| compound | symmetry | method | result |
|---|---|---|---|
| inverse spinel magnesium orthotitanate | No. 74 | r2SCAN+U | calculated E<sub>gap</sub> 3.28 eV |
| Ru<sub>3</sub>Sr<sub>2</sub>O<sub>10</sub> | No. 12 | DFT-r2SCAN | maximum local moment m<sub>max</sub> 0.99 μB; magnetization 0.00 T |